Calculated properties

V_O + N near the interface of a-HfO₂ on a-In₂O₃, 1.3 Å from interface 1 on the amorphous In₂O₃ side / HISS (remark: one site in one model; one charge is only metastable; the glass itself may hold the carrier; includes a wider rearrangement of the stack; an unsure charge correction; the same calculation in HSE06 missed its lab check) / (+3/+2) charge transition level above the a-In₂O₃ VBM 3.58 eV / (+3/-1) charge transition level above the a-In₂O₃ VBM 3.06 eV